Computed values

Task: estimate the RPBE//r2SCAN+rVV10 result for the etch step (*O)3Hf(OH) + HF(g) + H2O(g) → (*O)3HfF + H2O(g) + H2O(g) (HF replacing OH, with H2O as the proton's relay; Hf in place of the reacting Si atom) on α-cristobalite SiO2(101) with 4.9 single silanols per nm² (1.63 nm² cell) (remark: r2SCAN+rVV10 missed its lab check on barriers; a barrierless path may exist; the saddle may be that of another motion).
Answer: energy of the transition state with respect to the infinitely separated reactants -0.68 eV